At the DFT (PBE) level, monoclinic ScAlO3 in C2/m (under uniaxial strain of -3% in the [010] direction) shows a calculated band gap Eg of 3.9 eV.

At the DFT (r2SCAN) level, orthorhombic Co2Cu2Al in Imm2 shows a DOS within ~0.2 eV of EF of 0.555 states/eV per atom, a spin polarization around the Fermi energy of -49.12 % and a largest local spin magnetic moment μ_spin of 1.810 μB.